crystal	space group	system	method	remark	result
CdAlAsSe	#160	V_Al defect	r2SCAN+rVV10 with HSE06 band edges	further charges may be stable	unpaired electron count at charge +1 0.00; unpaired electron count at charge 0 1; unpaired electron count at charge -2 1; unpaired electron count at charge -3 0.00
La3BiO6	R-3	La vacancy	r2SCAN with HSE06 band edges	further charges may be stable	unpaired electron count at charge -2 1; unpaired electron count at charge -3 0.00
β-zirconium nitride bromide	-	V_N defect	r2SCAN+rVV10 with HSE06 band edges	further charges may be stable	unpaired electron count at charge +3 0.00; unpaired electron count at charge +2 1; unpaired electron count at charge +1 0.00
stannite Ag2CdSnS4	-	N_S defect	r2SCAN+rVV10 with HSE06 band edges	-	unpaired electron count at charge 0 1; unpaired electron count at charge -1 0.00
Ca3Al2N4	C2/c	Al on Ca's site, site 4e at 0 0.1 0.25	r2SCAN with HSE06 band edges	-	unpaired electron count at charge +1 0.00; unpaired electron count at charge 0 1; unpaired electron count at charge -1 0.00
ordered CuGaTe0.5S1.5	#5	vanadium-for-Cu substitution	r2SCAN with HSE06 band edges	-	unpaired electron count at charge +2 2; unpaired electron count at charge +1 3; unpaired electron count at charge -1 3
CsAs2Se3	#62	Sb_Se defect, on the 4c site with fractional coordinates (0.09, 0.25, 0.59)	r2SCAN+rVV10 with HSE06 band edges	-	unpaired electron count at charge +2 1; unpaired electron count at charge +1 0.00; unpaired electron count at charge 0 1; unpaired electron count at charge -1 0.00
NaAgZnF4	#74	H_i defect	r2SCAN with HSE06 band edges	-	unpaired electron count at charge +1 0.00; unpaired electron count at charge 0 1; unpaired electron count at charge -1 0.00